Computed values

Within mBEEF, Bi_Hg in SnHgK₂Se₄ (No. 121) (1 of 4 replaced) (remark: doubtful: it includes the strain energy of another functional's geometry) is found to have a substitution energy of 1.09 eV.

Zn_Si in La₂CaSi₂ (No. 127) (1 of 12 replaced) was studied in HSE06, where its substitution energy equals 1.49 eV.

Mo_P in Cu₂AgPS₄ (No. 31) (1 of 4 replaced) was studied in PBEsol, where its substitution energy equals 0.10 eV.

Lu_Sc (site 3 of 4) in Ga₃Sc₅ (No. 12) (1 of 20 replaced) was studied in PBEsol, where its substitution energy equals 0.07 eV.